| Formula | Space group | System | Functional | Result | measured |
|---|---|---|---|---|---|
| B2 FeCo | - | +2.4% biaxial strain in (110), no Poisson relaxation | r²SCAN | electronic density of states near the Fermi level (within about 0.2 eV) 0.299 states/eV per atom; Fermi velocity averaged over the Fermi surface 7.225 10⁵ m/s; electron spin polarization in an energy window around E_F -11.34 %; largest on-site spin moment 3.148 Bohr magnetons; strain energy 18.35 meV atom⁻¹; average in-plane stress (σ_xx + σ_yy)/2 (tensile > 0) 10.29 GPa | unstrained Fe0.5Co0.5 (B2, Pm-3m): ordered moment = 3 μB (for Fe, ordered alloy, approximate value, polarised neutron diffraction) |
| AuYOS | Cmme | - | MACE-MPA-0+D3(BJ) (machine-learned potential) | polycrystalline shear modulus in the Voigt-Reuss-Hill approximation 41.41 GPa; Young's modulus (Voigt–Reuss–Hill average) 107.7 GPa; Poisson's ratio (Hill) 0.300; polycrystalline P-wave velocity 4.204 km s⁻¹; S-wave velocity of the polycrystalline material 2.245 km s⁻¹; Θ_D (elastic) 291.1 K | - |